Computed values

| Compound | Space group | Method | Atomic volume [Å³/atom] |
|---|---|---|---|
| GaZnPt | Pnma | MS2 | 14.8 |
| AuCsGeSe₃ | C2/m | HSEsol | 32.3 |